First-principles data

Crystal	Symmetry	System	Theory	Enthalpy of formation [eV/atom]	measured
Hg13In4As12Se36	C2, #5	-	r2SCAN+rVV10	-0.22	-
Ta14AuS2	I4/mmm, #139	-	r2SCAN	-0.17	-
Ta2O5	Fm-3m, #225	-	HSEsol	-2.97	Ta2O5 (phase not stated): formation enthalpy = -2090.9 kJ/mol (298 K)
CaTbFe2Si4	Pm	-	PBEsol	-0.67	-
Nb7Co6Au8Sn7	Amm2, #38	-	r2SCAN+rVV10	-0.17	-
Hf2CoPt5	Amm2, #38	-	r2SCAN	-1.00	-
LiBaAgSnS4	I-4	-	r2SCAN	-1.19	-
Ga2Al5IrO12	P-1, #2	-	HSE06	-2.50	-
Cu2CdSn3S8	R-3m, #166	spin-paired calculation	r2SCAN	-0.53	-
Cs3NbTe4	Pnma, #62	-	HSE06	-1.00	-
ordered GaSb0.125As0.875	F-43m, #216	-	HSE06	-0.41	-
LiMgOF	P4/mmm, #123	-	r2SCAN	-3.01	-